First-principles data

33R-silicon carbide in R3m (+0.8% uniaxial strain along [0001]) was studied in Tersoff (force field), where its E_strain equals 1.109 meV/atom and its uniaxial stress (tension positive) equals 4.386 GPa.